DFT results

Formula; Symmetry; Case; Theory; Remark; Result
gas-phase dissociation Sn(CH2tBu)Cl3 → SnCl3 + CH2tBu; -; -; r2SCAN-D4//ωB97X-D3(BJ); not checked against measurements; bond dissociation energy at 0 K 2.57 eV
Rh2Si(101) surface; Pnma; outer planes as cut: Rh/Rh/Rh/Si at depths of 0.0/0.2/0.4/0.7 Å, number 1 by rising energy of 2 such terminations, which differ deeper down, axes: 5.5 × 3.9 × 7.4 Å; r2SCAN+rVV10//rev-vdW-DF2; not checked against measurements; work function 4.64 eV
the gas-phase ion-pair formation e⁻ + AsCl2(NCO) → AsCl2⁺ + NCO⁻ + e⁻; -; -; PBE0-D3(BJ)//ωB97X-D3(BJ); not checked against measurements; thermochemical threshold energy at 0 K 8.47 eV
SiH4 adsorbed on fluorinated MgO(111), with 13.1 bridging F per nm²; -; coverage 1.09 per nm², intact; r2SCAN+rVV10; -; "deformation energy of the surface 0.00 eV; deformation energy of the adsorbate 0.00 eV; interaction energy of the deformed adsorbate and surface -0.16 eV; nonlocal dispersion term of the adsorption energy -0.11 eV; zero-point energy change on adsorption 0.03 eV; highest harmonic wavenumber of the adsorbate 2238 cm-1"
Co-doped Rh Σ5 (310)[001] symmetric tilt grain boundary (fcc); -; substituting on the most open Rh site, one solute atom per 0.91 nm²; r2SCAN; this method missed its lab check; segregation energy from a substitutional site in bulk Rh (negative if bound) 0.06 eV
gas-phase dissociative electron attachment e⁻ + SnHEt → SnEt + H⁻; -; -; CCSD(T)//ωB97X-D3(BJ); not checked against measurements; thermochemical threshold energy at 0 K 1.89 eV
hydroxylated β-Ga2O3(010), with 5.8 terminal OH and 5.8 bridging OH per nm²; -; "C atom (in C2H6Ga; bonded to 3 H and Ga; one of 2 alike) of the adsorbed product of the step O-H* + GaMe3 → O-GaMe2* + CH4, coverage 0.73 per nm²"; r2SCAN ΔSCF on r2SCAN+rVV10 geometries; "its lab check passed, but had no case like this; the product may have lower forms"; core-level C 1s binding energy (from the vacuum level of the adsorbate-free surface, calibrated to one measured line) 288.49 eV
bare amorphous InGaZnO4; -; "surface Zn atom (bonded to 3 O, and to Cl of the adsorbate; 1.7 Å below the adsorbate-free surface's top heavy atom) beside intact adsorbed GaCl3, coverage 0.86 per nm²"; r2SCAN+rVV10; "one small patch, and a learned potential made the glass; partly dissociated, with a bond stretched by over 18%"; "shortest bond length Zn-O 1.91 Å; longest bond length Zn-O 2.04 Å; bond length Zn-Cl (to the adsorbate) 2.23 Å"
α-quartz SiO2; -; vacancy-vacancy pair (V_O–V_O), charge -1, spin 1/2, about C2 symmetry, nucleus: O with 2 Si at 1.61 Å, 3.67 Å from the atom with the most spin, mean of 2 alike; DD-PBE0 on HSE06 geometries; -; "isotropic ¹⁷O hyperfine coupling a -6.31 MHz; axial ¹⁷O hyperfine coupling b (A∥ = a + 2b) -0.69 MHz; quadrupole coupling eQVzz/h of ¹⁷O -5.67 MHz; net spin on the atom (in its Voronoi cell) 0.017 electrons"
*Al(CH3)2Cl → *Al(CH3)2 + *Cl over Mo(111); -; -; RPBE//rev-vdW-DF2; this method puts whole depositions too far uphill; reaction energy (each species adsorbed separately) -0.05 eV
dissociation of AsO2Cl into AsOCl and O in the gas phase; -; -; CCSD(T)//ωB97X-D3(BJ); not checked against measurements; bond dissociation energy at 0 K 2.89 eV
gaseous ZrH3(SH)⁻; -; doublet, anion of: trihydrido(sulfanyl)zirconium; ωB97X-D3(BJ); -; "zero-point energy 0.624 eV; lowest harmonic wavenumber 223 cm-1; highest harmonic wavenumber 2645 cm-1"
Cu; Fm-3m; Ta_Cu-H_i pair, 108-site supercell, 1.98 Å apart, sharing 4 host neighbours, H beside 5 Cu; PBEsol on rescaled r2SCAN geometries; not checked against measurements; binding energy (positive if they attract) 0.030 eV
CH3F adsorbate on a distorted, bare cubic TaN(100) slab; -; coverage 0.65 per nm², intact; vdW-DF2; "the same calculation in r2SCAN+rVV10 missed its lab check; the thin slab distorts; the surface is metastable, as it has a lower form; at best metastable, as a reacted form is lower in r2SCAN+rVV10"; adsorption energy (negative if bound) -0.52 eV
second transition state in the aqueous oxidation of the Ge-Si bond of Ge(SiH3)(OH)2-SiH3 (a cluster model of SiGe) by H2O2 with H3O⁺; -; "3 further explicit waters, etchant at 1 mol/L, its parts already together, multistep oxidation; at this point: Ge-Si breaks"; ωB97M-V/SMD//B3LYP-D4; -; "Ge-Si Wiberg bond order (bond to the leaving group) 0.57; intrinsic atomic orbital charge on the central Ge 0.61 e; intrinsic atomic orbital charge on the leaving Si 0.78 e"
α-Al2O3; R-3c; Cl-vacancy pair (Cl_O–V_Al), charge +1, spin 1/2, about C1 symmetry, nucleus: Al with 6 O at 1.80 to 1.98 Å, 1.92 Å from the atom with the most spin; DD-PBE0 on HSE06 geometries; "the ground state is unsure; the sign means little, as η is near 1"; quadrupole coupling eQVzz/h of ²⁷Al 5.57 MHz